Within r2SCAN meta-GGA, an O atom (bonded to 2 In, 1 Ga and 1 Zn; 3.70 Å from the defect) at an O vacancy (charge +2; the missing O was bonded to 2 In and 1 Ga; nearest metals In at 2.3 Å, Ga at 2.9 Å, In at 3.0 Å, Ga at 3.7 Å and Ga at 3.8 Å) in InGaZnO$_4$ in the amorphous phase (remark: such values missed their lab check; a learned potential made the glass; the sign means little, as η is near 1) is found to have a C_Q (e²qQ/h) of ¹⁷O of 2.65 MHz and an asymmetry parameter of the nuclear quadrupole interaction of 0.98.